Calculated properties

rhombohedral IrMo (space group R-3m, #166), (10-10)-oriented surface, 4.7 Å film by DFT (PBEsol) => average nearest-neighbor distance ⟨dNN⟩ 2.519 Å, geometric slab thickness excluding atomic radii 3.255 Å, minimum atomic pair distance r_min 2.441 Å
rhombohedral Ag3SbSe3 (space group R3c, #161) by AM05 => formation enthalpy -0.04 eV atom⁻¹
InAlN2 (space group P3m1), (11-20) surface, 6.6 Å film by HSE06@PBE => calculated direct gap Eg,dir 2.186 eV; vs lab value: Al0.5In0.5N (alloy, wurtzite, P63mc): optical gap 2.56 eV (film, sputtered on sapphire, degenerate n-type 10^20-10^21 cm-3, Burstein-Moss shifted)
orthorhombic GaB2N3 (space group Imm2, #44), (100)-oriented surface, 4.1 Å film by HSE06@PBE => calculated direct gap Eg,dir 2.407 eV